{"compound": "Ti4N", "space_group": "Pm-3m", "system": "using the Zr4N cell parameters", "method": "MVS", "D(E) averaged from about 0.2 eV below to about 0.2 eV above EF [states/eV per atom]": 0.961, "spin polarisation near the Fermi level [%]": -31.99, "maximum site-projected spin moment [μB]": 0.980}
{"compound": "V4Fe3W", "space_group": "Im-3m", "method": "PBEsol+SOC", "D(E) averaged from about 0.4 eV below to about 0.4 eV above EF [states/eV per atom]": 1.107, "maximum site-projected spin moment [μB]": 1.265, "maximum absolute site-resolved orbital moment m_orb [μB]": 0.034}
{"compound": "In7As3Sb4", "space_group": "R3m", "method": "MGGAC", "remark": "doubtful: the gap is so narrow that the bands may be inverted", "reciprocal of the direction-averaged inverse hole effective mass [m_e]": 0.145}
{"compound": "Cd2Ge2BiAs3", "space_group": "C2", "method": "optB88-vdW", "remark": "doubtful: it includes the strain energy of another functional's geometry", "ΔHf [eV per atom]": 0.02}
{"compound": "NaLiSeO4", "space_group": "I-4", "method": "r2SCAN", "theoretical lowest direct band-gap energy E_dir [eV]": 5.135}
{"compound": "InGa2AlSb2As2", "space_group": "Amm2", "method": "SCAN", "remark": "doubtful: the gap is so narrow that the bands may be crossed or inverted", "theoretical VBM–CBM gap [eV]": 0.05}
{"compound": "Al5PSb4", "space_group": "I-4", "system": "-1.2% biaxial strain in the (001) plane", "method": "DD-PBE0", "theoretical VBM–CBM gap [eV]": 1.52}
{"compound": "HfZr3Hg2", "space_group": "P4mm", "system": "on the lattice of HfZr3Pt2", "method": "LDA", "D(E) averaged from about 0.2 eV below to about 0.2 eV above EF [states/eV per atom]": 1.041}
{"compound": "RbKZn2Sb2", "space_group": "P-3m1", "method": "PBEsol", "remark": "without LO-TO splitting", "highest optical phonon frequency at Γ [cm-1]": 209}
{"compound": "In4Al2As3Sb3", "space_group": "P3m1", "method": "HSE06", "remark": "doubtful: it includes the strain energy of another functional's geometry", "ΔHf [eV per atom]": -0.31}
{"compound": "HgBiAs", "space_group": "R3m", "method": "PBEsol+D3", "D(E) averaged from about 0.2 eV below to about 0.2 eV above EF [states/eV per atom]": 0.303, "avg. Fermi velocity vF [10⁵ m/s]": 7.803}
{"compound": "In5GaS8", "space_group": "I-4", "method": "r2SCAN", "cell parameter a [Å]": 9.113, "lattice parameter c [Å]": 7.885, "density [g cm⁻³]": 4.566, "mean distance to the closest neighbouring atom [Å]": 2.466, "distance from gallium to the closest atom in its first coordination shell [Å]": 2.323, "longest Ga bond length in the first coordination shell [Å]": 2.323}